| Compound | Symmetry | Method | Result |
|---|---|---|---|
| La2Al3Si2 | C2/m | r2SCAN meta-GGA | ρ × λ (worst axis) 24.3 ×10⁻¹⁶ Ω m² |
| V2Fe3Ge | P63/mmc | r2SCAN meta-GGA | ρ × λ (worst axis) 18.4 ×10⁻¹⁶ Ω m² |
| CrCo3Ni | P-1 | r2SCAN meta-GGA | ρ × λ (worst axis) 14.4 ×10⁻¹⁶ Ω m²; transport spin polarisation 16 % |
| NbNiP | Pnma | r2SCAN meta-GGA | ρ × λ (worst axis) 45.4 ×10⁻¹⁶ Ω m² |